Computed values

Within r²SCAN+rVV10, an F atom (bonded to 3 Ru of the surface) of reacted SF4 (split into F3S (on Ru) and F (on Ru)) on 0.25 ML O(hcp)/Ru(0001)-(2×2) (coverage 0.99 per nm²) (remark: other products may be lower) is found to have a shortest bond length F-Ru (to the surface) of 2.19 Å, a longest bond length F-Ru (to the surface) of 2.28 Å and a height above the adsorbate-free surface's top heavy atom of 0.5 Å.